First-principles data

* C (Fd-3m, cubic), Mo_C defect, charge -1, spin 1/2, about D2d symmetry, nucleus: C with 4 C at 1.52 to 1.54 Å, 5.06 Å from the atom with the most spin, mean of 4 alike: HSE06 carbon-13 contact hyperfine coupling 2.69 MHz, b(¹³C) (where A∥ = a + 2b) 0.15 MHz, integrated spin magnetization in the atom's Voronoi volume 0.001 electrons
* 4H-SiC (P63mc), Al on Si's site next to Be on Si's site, 4H polytype, charge -1, spin 1, on the hexagonal site of Si and the hexagonal site of Si, about C1 symmetry, nucleus: C with 2 Si at 1.84 to 1.85 Å, 1 Be at 1.85 Å and 1 Al at 2.00 Å, 3.2 Å from the atom with the most spin: PBEsol on HSE06 geometries (remark: the ground state is unsure) carbon-13 contact hyperfine coupling 15.7 MHz, b(¹³C) (where A∥ = a + 2b) 12.5 MHz, integrated spin magnetization in the atom's Voronoi volume 0.339 electrons